Simulation summary

Formula & Space group & System & Functional & Result \\
\hline
Sc$_{2}$TiO$_{5}$ (scandium titanium oxide) & Cmc2$_{1}$, no. 36 & - & an optimally tuned hybrid & calculated bandgap energy 5.61 eV \\
intermetallic Mn$_{5}$Ga & C2/m, no. 12 & (111) surface & r2SCAN meta-GGA & workfunction 3.76 eV \\